* junction between ZnxMg1−xSe (x = 0.9375) and AlP, coherently strained to (110)-oriented GaAs0.4375P0.5625: HSE06 with spin–orbit coupling ΔE_v (Zn0.9375Mg0.0625Se relative to AlP) 0.0368 eV, calculated bandgap of Zn0.9375Mg0.0625Se 2.37 eV, calculated bandgap of AlP 2.18 eV
* ZrGa3 [I4/mmm]: r2SCAN bulk modulus B_0 109 GPa
* MgF2(101)/Ca2GeO4(100) interface: r2SCAN+rVV10 work of separation 0.575 J m-2, minimum distance across the interface d_min 2.07 angstrom, interfacial dipole 2.22 eV
* MgI2(0001)/GaAs(111)A interface, coincidence cell 2: r2SCAN+rVV10 work of separation 0.287 J m-2, minimum distance across the interface d_min 3.43 angstrom, interfacial dipole -0.542 eV
* Fm-3m BaO(100) on P-3m1 Ba3MgNb2O9(01-11): r2SCAN+rVV10 work of separation 2.92 J m-2, minimum distance across the interface d_min 1.97 angstrom, interfacial dipole -2.30 eV
* junction between InAs and AlSb, coherently strained to (110)-oriented In0.75Al0.25As: HSE06 with spin–orbit coupling ΔE_c (AlSb relative to InAs) 0.947 eV, ΔE_v (InAs relative to AlSb) -0.327 eV, calculated bandgap of InAs 0.361 eV, calculated bandgap of AlSb 0.981 eV; vs measured: the interface of AlSb with InAs: conduction band offset 1.35 eV (in size); the interface of InAs with AlSb: valence band offset 0.11 eV (AlSb's edge is the higher, 300 K)
* BiI3/WSi2N4 bilayer: r2SCAN+rVV10 with HSE06 band edges (remark: this method failed a lab check: barrier for holes) ΔE_v (WSi2N4 relative to BiI3) 1.13 eV
* MoSi2(110)/B6O(0001), coincidence cell 3: r2SCAN+rVV10 with HSE06 band edges (remark: this method failed a lab check: a barrier's change between two metals on one substrate) Schottky barrier height for electrons 0.349 eV, Schottky barrier height for holes 2.46 eV
* junction between In0.9375Al0.0625As0.3125P0.6875 and ZnSe1−xTex (x = 0.75), coherently strained to (110)-oriented InP: HSE06 with spin–orbit coupling ΔE_v (In0.9375Al0.0625As0.3125P0.6875 relative to ZnSe0.25Te0.75) -0.152 eV, calculated bandgap of In0.9375Al0.0625As0.3125P0.6875 1.17 eV, calculated bandgap of ZnSe0.25Te0.75 1.89 eV
* FeNi3(110)/CaO(100) interface, coincidence cell 2: r2SCAN+rVV10 minimum distance across the interface d_min 2.03 angstrom, interfacial dipole 2.73 eV
* monoclinic MoTe2(001)/YVO4(100) interface: r2SCAN+rVV10 (remark: this method failed a lab check: work of separation) work of separation 0.390 J m-2
* ThP(100)/Ba5Sb4(100) interface: r2SCAN+rVV10 (remark: this method failed a lab check: work of separation) work of separation 0.898 J m-2
* LiF(100)/TiNiSn(100) interface: r2SCAN+rVV10 work of separation 0.417 J m-2, minimum distance across the interface d_min 2.09 angstrom, interfacial dipole -1.32 eV
* PtSn(10-11)/TiO2(100) (P42/mnm): r2SCAN+rVV10 with HSE06 band edges (remark: this method failed a lab check: a barrier's change between two metals on one substrate) Schottky barrier height for electrons 0.466 eV, Schottky barrier height for holes 2.91 eV
* MgB2(10-11)/BiFeO3(11-20): r2SCAN+rVV10 with HSE06 band edges (remark: this method failed a lab check: a barrier's change between two metals on one substrate) Schottky barrier height for electrons 0.803 eV, Schottky barrier height for holes 2.58 eV
* Fm-3m KCl(100) on R-3m NaInS2(10-14): r2SCAN+rVV10 work of separation 0.232 J m-2, minimum distance across the interface d_min 2.85 angstrom, interfacial dipole -0.638 eV
* Li2Se(110)/Pb2ZrTiO6(100) [perovskite (110)] heterointerface, coincidence cell 2: r2SCAN+rVV10 with HSE06 band edges ΔE_v (Li2Se relative to Pb2ZrTiO6) 1.30 eV
* Fm-3m PbF2(111) on P-3m1 MgI2(0001): r2SCAN+rVV10 work of separation 0.290 J m-2, minimum distance across the interface d_min 3.57 angstrom, interfacial dipole 0.244 eV
* ZnF2(100)/orthorhombic CaSnO3(100) interface, coincidence cell 2: r2SCAN+rVV10 work of separation 1.93 J m-2, minimum distance across the interface d_min 1.86 angstrom, interfacial dipole 0.359 eV
* Cr2AlC(0001)/cubic ZnS(110) interface, coincidence cell 3: r2SCAN+rVV10 (remark: this method failed a lab check: work of separation) work of separation 2.38 J m-2
* LaCu2(0001)/AlN(11-20) interface, coincidence cell 2: r2SCAN+rVV10 (remark: this method failed a lab check: work of separation) work of separation 1.77 J m-2
* I-42d CuGaSe2(110) on P-4m2 Ga2AsP(100) [zincblende (110)]: r2SCAN+rVV10 with HSE06 band edges ΔE_v (CuGaSe2 relative to Ga2AsP) -0.155 eV, ΔE_c (CuGaSe2 relative to Ga2AsP) -0.551 eV
* TiGe2(001)/rhombohedral GeTe(11-20) interface: r2SCAN+rVV10 minimum distance across the interface d_min 2.47 angstrom, interfacial dipole -0.425 eV
* MgVO2 [Fd-3m]: r2SCAN bulk modulus B_0 178 GPa